Computed values

crystal, symmetry, functional, result
orthorhombic BaNi₄Sr, No. 71, DFT (PBEsol), bulk modulus B_0 69 GPa
hexagonal AlYZn₄, No. 191, MACE-MPA-0 (machine-learned potential), mean atomic volume 17.7 A^3/atom
monoclinic N₅Sc₃Y₂, No. 12, DFT (PBEsol), calculated band gap 0.00 eV
tetragonal CdMg₃Te₄, No. 115, PBE0-1/3, mean atomic volume 33.9 A^3/atom